Calculated properties

Formula, Space group, Theory, Result
Na₂SiSTe₂, I4mm, PET-OMat-S (machine-learned potential), "shear modulus (VRH average) 6.61 GPa; VRH-averaged elastic modulus E 18.33 GPa; Poisson's ratio from the Hill-averaged bulk and shear moduli 0.386; vL (polycrystal) 3.201 km/s; speed of sound (shear waves, polycrystal) 1.377 km/s; ΘD (elastic) 151.3 K"
LaCuO₃, Pm3̄m, SevenNet-0 (machine-learned potential), "vL (polycrystal) 6.210 km/s; speed of sound (shear waves, polycrystal) 3.216 km/s; ΘD (elastic) 473.2 K"
TlInF₂, Amm2, DFT (PBEsol), V/N 20.7 Å³ per atom
RbYIn₂Br₆, R3, mTASK, calculated bandgap 5.04 eV